Within LDA on r2SCAN+rVV10 geometries, a freestanding (-111)-oriented monoclinic ZrO2 (P21/c) thin film with a thickness of 6 cation layers (bare surfaces, 1 Ce at Zr sites per 44 Å² cell, dopants in the cation layer just below the surface) (remark: the same calculation in r2SCAN+rVV10 missed its lab check) is found to have an energy change on moving Ce from the film's middle to the site, negative if favorable of -0.040 eV per Ce.